{"compound": "zinc-blende ZnSe", "space_group": "F-43m", "system": "Pt on Zn's site", "method": "HSE06 hybrid DFT", "remark": "spin-orbit coupling matters here, and is left out; less sure for a partly filled d or f shell; the host's gap may be too narrow", "transition level above valence band (+1/0) [eV]": 0.53, "transition level below conduction band (+1/0) [eV]": 1.89, "transition level above valence band (0/-1) [eV]": 1.63, "transition level below conduction band (0/-1) [eV]": 0.80}
{"compound": "cassiterite (SnO2)", "system": "point defect Ni_Sn, lowest-energy structure taken separately for each charge", "method": "HSE06 hybrid DFT", "remark": "the spin is unsure; not checked against measurements", "transition level above valence band (-1/-2) [eV]": 2.03, "pressure coefficient of the transition level's height above the valence band (-1/-2) [meV/GPa]": 36, "pressure coefficient of the transition level's depth below the conduction band (-1/-2) [meV/GPa]": 19}
{"compound": "PbZrO3", "space_group": "Pbam", "system": "Si on Pb's site, on the 4g site with 4 O neighbours at a mean 2.50 Å", "method": "HSE06 hybrid DFT", "remark": "a lower state may be missing; the host's gap is unsure", "transition level above valence band (+2/0) [eV]": 2.91, "transition level below conduction band (+2/0) [eV]": 1.01}
{"compound": "Al7InN8", "space_group": "Cm", "system": "point defect Ba_Al, ordered alloy, Wyckoff position 2a, coordinated by 4 N at an average distance of 1.91 Å", "method": "DD-RSH-CAM", "remark": "this method missed its lab check", "transition level above valence band (0/-1) [eV]": 1.97, "transition level below conduction band (0/-1) [eV]": 3.25}
{"compound": "wurtzite ZnO", "system": "Ag_Zn–Va_Zn pair, spin-polarized, total moment 2 μB at charge state +1 and 1 μB at charge state 0", "method": "DD-r²SCAN", "remark": "the spin is unsure", "transition level above valence band (+1/0) [eV]": 0.76, "transition level below conduction band (+1/0) [eV]": 2.59}
{"compound": "C", "space_group": "Fd-3m", "system": "point defect C_i, μ_tot(q = -1) = 1 μB, μ_tot(q = -2) = 0 μB, q = -1 in a metastable atomic configuration", "method": "DD-r²SCAN", "transition level above valence band (-1/-2) [eV]": 5.17, "transition level below conduction band (-1/-2) [eV]": 0.41}
{"compound": "cubic CdTe", "system": "point defect K_Cd", "method": "r²SCAN+rVV10 with HSE06 band edges + a polaron self-interaction correction", "remark": "spin-orbit coupling matters here, and is left out; may be too deep; this method missed its lab check", "transition level above valence band (0/-1) [eV]": 0.49, "transition level below conduction band (0/-1) [eV]": 1.08}
{"compound": "BN", "space_group": "F-43m", "system": "Si on B's site next to a vacancy of N, in its lowest form at each charge", "method": "r2SCAN meta-GGA", "remark": "not checked against measurements", "transition level above valence band (+1/0) [eV]": 2.24, "pressure coefficient of the transition level's height above the valence band (+1/0) [meV/GPa]": -4, "pressure coefficient of the transition level's depth below the conduction band (+1/0) [meV/GPa]": 7}
{"compound": "ZrSiO4", "space_group": "I41/amd", "system": "point defect Pt_Si", "method": "G₀W₀@r²SCAN + r²SCAN relaxation energies", "remark": "spin-orbit coupling matters here, and is left out; less sure for a partly filled d or f shell; an unsure finite-size correction; a charge may not be stable; the host's gap may be too narrow; not converged with the cell's size; not checked against measurements", "transition level above valence band (-3/-4) [eV]": 5.20}
{"compound": "c-BAs", "system": "point defect Fe_B, lowest-energy structure taken separately for each charge", "method": "HSE06 hybrid DFT", "remark": "the spin is unsure; not checked against measurements", "transition level above valence band (0/-1) [eV]": 0.54, "pressure coefficient of the transition level's height above the valence band (0/-1) [meV/GPa]": -2, "pressure coefficient of the transition level's depth below the conduction band (0/-1) [meV/GPa]": -4}
{"compound": "monoclinic HfO2", "space_group": "P21/c", "system": "N_O–Va_O pair, 4-fold Hf-coordinated O site (mean distance 2.20 Å) and 4-fold Hf-coordinated O site (mean distance 2.20 Å), total magnetic moment 0 μB for q = -1 and 1 μB for q = -2, metastable configuration for q = -2", "method": "r2SCAN meta-GGA", "remark": "the pair isn't bound at some charges; one charge would lose its carrier to a band; this method missed its lab check", "transition level above valence band (-1/-2) [eV]": 4.77, "transition level below conduction band (-1/-2) [eV]": -0.19}
{"compound": "H-free amorphous silicon oxycarbide (9% C) with one extra Y atom", "system": "mean over the most stable site of each cell", "method": "HSE06 on r²SCAN geometries", "remark": "not checked against measurements; the glass is a bond-switching model; a charge between them is left out, as it didn't stay on the guest", "transition level above valence band (+3/+1) [eV]": 2.41}
{"compound": "Zn4SeS3", "space_group": "P-43m", "system": "point defect Ge_S, ordered alloy", "method": "G₀W₀@r²SCAN + r²SCAN relaxation energies", "remark": "the host's gap may be too narrow; not converged with the cell's size; not checked against measurements", "transition level above valence band (-1/-2) [eV]": 2.83}
{"compound": "α-Al2O3", "system": "point defect C_Al", "method": "DD-RSH-CAM", "remark": "the host's gap may be too wide; this method missed its lab check", "transition level above valence band (0/-1) [eV]": 6.44, "transition level below conduction band (0/-1) [eV]": 3.55}
{"compound": "c-Si", "system": "Pt_Si–Li_i pair, spin-polarized, total moment 1 μB at charge state 0 and 2 μB at charge state -1", "method": "DD-r²SCAN", "remark": "the spin is unsure", "transition level above valence band (0/-1) [eV]": 0.86, "transition level below conduction band (0/-1) [eV]": 0.28}
{"compound": "zincblende InSb", "system": "point defect Ru_i", "method": "r²SCAN+rVV10 with HSE06 band edges", "remark": "an unsure finite-size correction; a lower state may be missing; spin-orbit coupling matters here, and is left out; less sure for a partly filled d or f shell; a charge may not be stable; the guest may have taken a host atom's site; this method missed its lab check", "transition level above valence band (+2/+1) [eV]": 0.11, "transition level below conduction band (+2/+1) [eV]": 0.25}
{"compound": "wurtzite AlN", "system": "Si_Al–Ti_Al pair, lowest-energy structure taken separately for each charge", "method": "r2SCAN meta-GGA", "remark": "not checked against measurements", "transition level above valence band (+1/0) [eV]": 3.81, "pressure coefficient of the transition level's height above the valence band (+1/0) [meV/GPa]": 11, "pressure coefficient of the transition level's depth below the conduction band (+1/0) [meV/GPa]": 31}
{"compound": "alpha-quartz SiO2", "system": "Va_Si–H_i pair, spin-polarized, total moment 0 μB at charge state -1 and 1 μB at charge state -2", "method": "HSE06 hybrid DFT", "remark": "one charge is never the lowest (negative U)", "transition level above valence band (-1/-2) [eV]": 4.54, "transition level below conduction band (-1/-2) [eV]": 3.29}
{"compound": "cristobalite-like GeSe2", "space_group": "I-42d", "system": "point defect Te_Se", "method": "HSE06 hybrid DFT", "remark": "the host's gap may be too narrow", "transition level above valence band (+1/0) [eV]": 0.15, "transition level below conduction band (+1/0) [eV]": 2.30}
{"compound": "4H-SiC", "system": "Ga_Si–Va_Si pair, hexagonal–hexagonal Si site pair, spin magnetic moment per defect of 2 μB at charge -1 and 3 μB at charge -2", "method": "HISS", "remark": "the same atoms are lower as another defect; the spin is unsure; may be a broken-symmetry spin state; the pair isn't bound at some charges; this method missed its lab check", "transition level above valence band (-1/-2) [eV]": 2.21, "transition level below conduction band (-1/-2) [eV]": 1.47}
{"compound": "trigonal Te", "space_group": "P3121", "system": "interstitial Fe", "method": "r²SCAN+rVV10 with HSE06 band edges", "remark": "an unsure finite-size correction; a lower state may be missing; spin-orbit coupling matters here, and is left out; less sure for a partly filled d or f shell; this method missed its lab check", "transition level above valence band (+1/0) [eV]": 0.59, "transition level below conduction band (+1/0) [eV]": 0.03}
{"compound": "hexagonal La2O3", "space_group": "P-3m1", "system": "Cr on La's site, net spin 2 μB at charge +1 and 3 μB at charge 0", "method": "r2SCAN meta-GGA", "remark": "this method missed its lab check", "transition level above valence band (+1/0) [eV]": 2.47, "transition level below conduction band (+1/0) [eV]": 1.76}
{"compound": "Si2CN4", "space_group": "Aea2", "system": "point defect Ca_Si", "method": "DD-RSH-CAM", "transition level above valence band (+1/0) [eV]": 1.42, "transition level below conduction band (+1/0) [eV]": 6.03, "transition level above valence band (0/-1) [eV]": 2.26, "transition level below conduction band (0/-1) [eV]": 5.20, "transition level above valence band (-1/-2) [eV]": 2.67, "transition level below conduction band (-1/-2) [eV]": 4.79}
{"compound": "Al7BN8", "space_group": "Cm", "system": "point defect P_N, ordered alloy, 2a site coordinated by 1 B and 3 Al at an average distance of 1.83 Å", "method": "DD-RSH-CAM", "transition level above valence band (+4/+2) [eV]": 1.66, "transition level below conduction band (+4/+2) [eV]": 4.24, "transition level above valence band (+2/0) [eV]": 1.93, "transition level below conduction band (+2/0) [eV]": 3.97}